Computed values

Calculations on diffusion of interstitial potassium in monoclinic HfO₂ (path: the lowest for long-range travel along one line, charge +1) with r2SCAN meta-GGA (remark: a rival form or path lies close; not checked against measurements) yield an activation energy for migration under hydrostatic strain, volume change -1.5% of 2.404 eV, an activation energy for migration under hydrostatic strain, volume change +1.5% of 2.091 eV, an activation energy for migration under -2% biaxial strain in the (001) plane of 2.468 eV, an activation energy for migration under +2% biaxial strain in the (001) plane of 2.000 eV, a migration barrier Em, uniaxially stressed along [100] to -1% strain of 2.336 eV and a migration barrier Em, uniaxially stressed along [100] to +1% strain of 2.164 eV.